Simulation summary

the reaction Cu(cyclo[CCH2CH2CHCHCH2CH2CH])* → Cu* + cyclo[CCH2CH2CHCHCH2CH2CH]* on Al/Cu-terminated θ-CuAl2(101) by rev-vdW-DF2 (remark: the saddle has no imaginary mode on a rigid slab; the saddle is mainly another motion than the bond's breaking) => breaking Cu-C bond distance at the TS 2.11 Å, net Bader charge of the adsorbate at the transition state -0.89 e, ZPE correction to the forward barrier 0.00 eV
gaseous SnHMe, name: hydrido(methyl)tin by binary-encounter-Bethe (BEB) theory on Hartree-Fock orbitals with an ωB97M-V threshold (remark: this method missed its lab check) => maximum total electron-impact ionization cross section 8.24 Å²
SiH2(NEt2)2 adsorbed on bare β-Si3N4(0001), undissociated, 0.67 molecules/nm² by rev-vdW-DF2//r²SCAN+rVV10 (remark: not checked against measurements; partly dissociated, with a bond stretched by over 18%; the surface is metastable, as it has a lower form; at best metastable, as a reacted form is lower in r2SCAN+rVV10) => adsorption energy, negative when adsorption is favourable -4.23 eV
(2×1)-reconstructed Si(100) surface with each dimer capped by one NH₂ and one H and all NH₂ on the same side of the row, gain peak (mostly the symmetric C-H stretch of CH3 bonded to N) in the infrared difference spectrum (after less before, reacting groups only, field normal to the surface, 20 cm-1 line width) of the step N-H* + Hf(NEtMe)4 → N-Hf(NEtMe)3* + HNEtMe, simulation cell of 1.2 nm² by r²SCAN+rVV10 (remark: the product may have lower forms) => wave number (harmonic) 2923 cm-1
tungsten disulfide (WS₂), knocked-on tungsten atom, 2H phase, CN = 6 (S), 150-atom supercell, T = 0 K, r2SCAN+rVV10 lattice parameters, v₀ ∥ [-1 0.73 0.27 -0.02], 55° from a bond axis, miss distance 0.8 Å to the W atom 3.1 Å ahead, single MD trajectory, 51.4 eV PKA by HSE06 on r²SCAN geometries (remark: not checked against measurements) => stored energy of the relaxed damage 14.53 eV
diniobium nitride (Nb₂N) in P-31m, vacancy-mediated migration of Ca, substituting for Nb, as a complex with a vacant Nb site by r²SCAN (remark: not checked against measurements; activation energies built on it missed their lab check) => activation energy for migration within the (001) plane 3.55 eV, upper bound on the migration barrier for three-dimensional diffusion 3.84 eV, highest transition-state energy among the impurity hops, referenced to the ground-state impurity–vacancy complex 1.81 eV
rutile titanium dioxide in P4₂/mnm, nearest-neighbor Ga_{Ti}–Al_{Ti} pair, charge -1, spin 1/2, about C1 symmetry, nucleus: Al with 6 O at 1.86 to 1.96 Å, part of the defect, 1.96 Å from the atom with the most spin by DD-PBE0 on HSE06 geometries (remark: this charge is never the stable one; the isotropic part lacks core polarization) => ²⁷Al Fermi contact coupling A_iso -17.9 MHz, ²⁷Al dipolar hyperfine coupling b (A_∥ = a_iso + 2b) 0.99 MHz
pristine bixbyite Y₂O₃(111), etch step Br2(g) → Br (on 1 O) + Br (on 3 Y) (Br2 breaking its Br-Br bond), in-plane cell area of 1.94 nm² by r²SCAN+rVV10 (remark: charges from the smooth valence density) => total Bader charge of the gas-derived atoms in the adsorbed product state -0.59 e
ordered Hf₀.₅Zr₀.₅O₂ in Pc, nearest-neighbor Sc_{Hf}–Al_{Zr} pair, polar orthorhombic phase, Hf and Zr in alternate (001) planes, charge -1, spin 1/2, about C1 symmetry, nucleus: O with 2 Zr at 2.01 to 2.26 Å and 1 Hf at 2.13 Å, 2.63 Å from the atom with the most spin by PBEsol on HSE06 geometries (remark: this charge is never the stable one) => ¹⁷O A_iso -8.51 MHz, uniaxial hyperfine constant b of the oxygen-17 nucleus (A∥ = a + 2b) -15.8 MHz, ¹⁷O quadrupole coupling constant 1.68 MHz, N↑ − N↓ in the atom's Voronoi cell 0.099 electrons
gallium nitride (GaN), nearest-neighbor In_{Ga}–Cd_{Ga} pair, charge +1, spin 1, about C1 symmetry, nucleus: Ga with 4 N at 1.94 Å, 3.9 Å from the atom with the most spin by r²SCAN on HSE06 geometries (remark: the isotropic part lacks core polarization; in a test radical the isotropic part was over 25% off the all-electron value) => Fermi contact term for ⁶⁹Ga -34.6 MHz, axial hyperfine coupling constant b of ⁶⁹Ga (with A∥ = a + 2b) 0.87 MHz
Q³ α-cristobalite SiO₂(101) surface (4.9 SiOH nm⁻²), band of the O-H stretch of OH bonded to Si (one mode per cell) at the reacting site after the step O-HfBr3* + NH3 → O-HfBr2(NH2)* + HBr (earlier: HfBr4 binds at O-H and loses Br as HBr), simulation cell of 1.6 nm² by GGA-PBEsol (remark: not checked against measurements; another conformer than in r2SCAN+rVV10; the product may have lower forms; rough, from few k-points) => per-cell infrared absorption intensity summed over x and y in the surface plane 370 km/mol
reaction Si₃H₈* → SiH₃SiH₂* + SiH₃* on the Co/Si termination of CoSi(100) precovered by Cl at 8.5 per nm², A = 1.17 nm² by optB88-vdW//rev-vdW-DF2 (remark: the same calculation in rev-vdW-DF2 missed its lab check on clean surfaces' barriers; the surface itself rearranges; it may split as it lands; no saddle, and the path may rise further) => maximum energy along the proposed reaction path, relative to the adsorbed reactant 2.70 eV
the gas-phase oxidative addition IrH(PF3)3 + Si2H6 → IrH(SiH3)2(PF3)3 by ωB97M-V//ωB97X-D3(BJ) (remark: this method missed its lab check on transition metals' reaction enthalpies) => enthalpy change from reactants to products at 298 K -205.2 kJ/mol, free enthalpy of reaction Δ_rG at 100 °C and 1 bar -131.6 kJ/mol, free enthalpy of reaction Δ_rG at 200 °C and 1 bar -111.6 kJ/mol, free enthalpy of reaction Δ_rG at 300 °C and 1 bar -91.6 kJ/mol, free enthalpy of reaction Δ_rG at 400 °C and 1 bar -71.8 kJ/mol
reaction 19/13 ZrAl3(s) + ZrCpCl3(g) → 11/13 Al4C3(s) + 32/13 ZrC(s) + 1/2 [AlCl3]2(g) + 5/2 H2(g) by RPBE//rev-vdW-DF2 (remark: this method missed its lab check, putting depositions too far uphill) => ΔE_el for the reaction 0.05 eV, Δ_rG at 200 °C, p_i = 1 bar for every gas -1.42 eV, Δ_rG at 300 °C, p_i = 1 bar for every gas -1.58 eV, Δ_rG at 400 °C, p_i = 1 bar for every gas -1.76 eV
amorphous In-Ga mixed oxide with a molar In-to-Ga ratio of 1:1, O atom (neighbours In at 2.07 Å (which has 6 O), In at 2.08 Å (6 O), In at 2.11 Å (6 O)), quenched, defect-free, sample ID 7, 1 eV broadening applied, energy calibrant: measured ZnO peak by LAK with a full core hole on r²SCAN geometries (remark: such values missed their lab check; a learned potential made the glass) => photon energy at which the O K-edge absorption cross section first reaches 0.25 Mb 531.36 eV, O K-edge absorption centroid position in the 528–548 eV window 538.33 eV, energy position of peak 1 of 2 in the O K-edge X-ray absorption near-edge structure 533.0 eV, position of the 2nd of 2 oxygen K-edge absorption peaks 537.4 eV
single yttrium atom on free-standing monolayer 1H-MoS₂ with O in place of both S atoms of one column, at the minimum-energy position by r²SCAN+rVV10 => nearest-neighbor Y–Mo distance 3.03 Å
hydroxylated MgO(111) bearing 13.1 bridging OH groups per nm², reaction O-H* + TiCl4 → O-TiCl3* + HCl (first ligand exchange), surface supercell of 0.91 nm² by transition-state theory on r²SCAN+rVV10 (remark: this method missed its lab check on barriers; a lower path may exist; the path was followed in a higher electronic state; the saddle may be that of another motion) => log10 of the gas-surface reaction rate in s⁻¹ per free site at a reactant gas pressure of 1 Torr and 300 °C 4.1, log10 of the gas-surface reaction rate in s⁻¹ per free site at a reactant gas pressure of 1 Torr and 400 °C 3.8, log10 of the rate constant in s⁻¹ from an intermediate at 100 °C 8.9, log10 of the rate constant in s⁻¹ from an intermediate at 200 °C 9.5, log10 of the rate constant in s⁻¹ from an intermediate at 300 °C 10.0, log10 of the rate constant in s⁻¹ from an intermediate at 400 °C 10.3
CdSe in F-43m, in tension along [100], other stresses relaxed by r²SCAN => volumetric strain at a tensile strain of 15% 2.2 %, volumetric strain at a tensile strain of 17.5% 2.7 %, volumetric strain at a tensile strain of 20% 3.2 %, volumetric strain at a tensile strain of 22.5% 3.8 %, volumetric strain at a tensile strain of 25% 4.5 %
Ge_2Si≡Ge• near SiO₂ on relaxed Si₀.₂₅Ge₀.₇₅(001), 0.5 Å into the Si0.25Ge0.75 from interface 2, total charge 0, reaction: Ge-H + HF → Ge-F + H2 by HISS (remark: one path at one site in one model; not checked against measurements) => activation energy of the forward reaction 1.84 eV
4H-silicon carbide, nearest-neighbor P_{Si}–C_{Si} pair, Si_k–Si_k site pair, M(q = 0) = 1 μ_B, M(q = -1) = 0 μ_B by HSE (remark: one charge is never the lowest (negative U); such barriers missed their lab check, and real ones can be far lower) => classical activation energy for electron capture at charge 0, from the CC diagram 0.07 eV, Marcus activation energy for electron capture by the defect in charge state 0 0.08 eV, Marcus barrier for valence-band hole capture by the -1 charge state 1.97 eV
alpha-alumina, nearest-neighbor Hᵢ–C_{Al} pair, most stable geometry for each charge state by r²SCAN (remark: not checked against measurements) => relaxation volume of the defect with charge 0 1.9 Å³, strain derivative of the formation energy in charge state 0 under tensile biaxial strain in the (001) plane 144 meV/%, dE_f/dε (uniaxial stress ∥ [100], tensile ε > 0, q = 0) 51 meV/%
amorphous In-Zn mixed oxide with a molar In-to-Zn ratio of 5:1, O atom (bonded to 4 In at 2.15 to 2.29 Å), melt-quench model no. 4, without defects by HSE06 on r²SCAN geometries (remark: such values missed their lab check; a learned potential made the glass) => ¹⁷O quadrupole coupling constant (C_Q) 0.97 MHz
an intermediate of the gas-phase reaction Ru(C2H5)Cp(CO)2 + Si(OH)(OSiH3)3 → Ru(C2H5)(OH)(CO)2 + Si(OSiH3)3(cyclo[CHCHCHCHCH]), singlet, with both the old and the new bonds; second reactant: a molecular model of a lone silanol; surface modeled: silica by PBE0-D3(BJ)//ωB97X-D3(BJ) (remark: not checked against measurements) => H − H(separated reactants) at 298 K 122.0 kJ/mol
indium arsenide (InAs), Co_{In}, defect charge -1, spin moment 3 μ_B, concentration 1·10²⁰ cm⁻³, neglecting scattering by free electrons and holes by r²SCAN + T-matrix and Boltzmann transport (remark: this method missed its lab check on dopants that give free carriers; the defect's scattering is probably a little low; leaves out scattering by the defect's spin or reorientation; the host's gap nearly or wholly closes in this functional) => κ_lat(200 K) 28.0 W/(m·K), κ_lat(400 K) 13.9 W/(m·K), κ_lat(600 K) 8.79 W/(m·K)